Calculated properties

When the potassium thallium gallium telluride K2TlGaTe4 [I-42m] is calculated with r²SCAN+rVV10, the heat of formation is -0.74 eV/atom. When the osmium zinc silicide OsZnSi [Fdd2] is calculated with DFT (r2SCAN), the magnetic moment per atom is 0.00 μB/atom. When the (0001) surface of AgScZrTiTe6 [P312] is calculated with the study of adsorption in HSE06 (starting from r²SCAN's structures), the HSE06 adsorption energy of H is 1.10 eV, the E_ads of CO (HSE06) is -0.61 eV and the ΔE_ads(H) − ΔE_ads(CO) (HSE06) is 1.71 eV. We ran hybrid DFT (HSE06) on Cd2SnGeN4 [Pc] and found that its calculated E_gap is 1.48 eV.